{"formula": "ZnKRbS", "sg": "F4̄3m, No. 216", "xc": "DFT-PBEsol", "shear modulus (Hill average) [GPa]": 9.72, "Young's modulus (Hill average) [GPa]": 25.00, "elastic constant C11 [GPa]": 28.80, "elastic constant C12 [GPa]": 14.80, "elastic constant C44 [GPa]": 12.11}